First-principles data

1. Ti-V-Ga compound Ti2V2Ga [No. 12]: r2SCAN absolute value of eQV_zz/h at the vanadium nucleus 3.37 MHz, highest V NQR frequency 0.721 MHz, electric field gradient Vzz at Ga 8.58 ×10²¹ V/m², asymmetry parameter of the electric field gradient at Ga 0.26, absolute value of eQV_zz/h at the gallium nucleus 35.5 MHz, highest Ga NQR frequency 17.9 MHz
2. ordered Sr0.5Ca0.5SnTe2 [No. 10]: r2SCAN+rVV10 m*_DOS (electrons) 0.36 m0, Nc at room temperature 5.5e+18 per cm³, energy separation to the next conduction band 0.26 eV, effective mass (holes) 0.33 m0, density-of-states mass md* for holes 0.30 m0, effective density of states in the valence band at room temperature 4.1e+18 per cm³